Simulation summary

## gaseous Nb(O)H(OiPr), name: hydrido(isopropoxo)oxoniobium
ωB97M-V//ωB97X-D3(BJ) results
remark: not checked against measurements; a ground state's spin is unsure
ionization energy (adiabatic, cation rearranged): 7.27 eV

## gaseous NiPr2, name: diisopropylaminyl radical
PBE0-D3(BJ)//ωB97X-D3(BJ) results
remark: not checked against measurements
ionization energy (adiabatic, cation rearranged): 4.64 eV

## gaseous MnCp(OH2), name: aqua(cyclopentadienyl)manganese
ωB97M-V//ωB97X-D3(BJ) results
remark: not checked against measurements
adiabatic ionization energy: 5.14 eV

## gaseous MoO(NH2)(iPr-amd), name: amido(N,N'-diisopropylacetamidinato)oxomolybdenum
ωB97M-V//ωB97X-D3(BJ) results
remark: not checked against measurements
adiabatic ionization energy: 6.01 eV